Calculated properties

a Si dangling bond (backed by three O) near the interface of SiO2 on the polar faces of 4H-SiC (4.6 Å into the amorphous SiO2 from interface 1, the Si face, (0001), of 4H-SiC against SiO2, total charge 0, reaction: Si-H + NH3 → Si-NH2 + H2) was studied in RPBE (remark: one path at one site in one model; an end point may not be fully relaxed; not checked against measurements), where its transition-state energy E_TS referenced to the isolated neutral passivated dangling bond and NH3(g) equals 2.46 eV and its final-state energy E_FS measured from the neutral passivated site and gas-phase NH3 at infinite separation equals 0.13 eV.